- Co2Cu2In2BiSb [Pm]: HSE06 formation energy per atom 0.24 eV per atom
- Pd3Te3Se [Cm]: r2SCAN+SOC (remark: doubtful: it includes the strain energy of another functional's geometry) formation energy per atom -0.33 eV per atom
- Sn3Ge3Se4Te2 [Cm]: r²SCAN formation energy per atom -0.23 eV per atom
- Sc5Co4Cu [P4/mmm]: r2SCAN+rVV10 formation energy per atom -0.26 eV per atom
- ZnCPN [Fdd2]: HSE06 formation energy per atom 0.19 eV per atom
- NiSnSb2 [P3m1]: BLYP formation energy per atom 0.15 eV per atom
- ScMnFeB2 [I-4m2]: HSE06 (remark: doubtful: it includes the strain energy of another functional's geometry) formation energy per atom -0.19 eV per atom
- Sr2FeNbO6 [P2_1/c]: r2SCAN+rVV10 (remark: not the ground state) formation energy per atom -2.93 eV per atom
- W3MoS4Te4 [Cm], 2D form, number of layers: 1: rVV10 formation energy per atom -0.36 eV per atom
- Ba6SiGeO2 [I-42m]: LDA (remark: doubtful: it includes the strain energy of another functional's geometry) formation energy per atom -1.39 eV per atom
- CoAlGe [P4/nmm]: HSE06 (remark: doubtful: it includes the strain energy of another functional's geometry) formation energy per atom -0.27 eV per atom
- CrAsS4 [C2/m]: r2SCAN+rVV10 formation energy per atom -0.52 eV per atom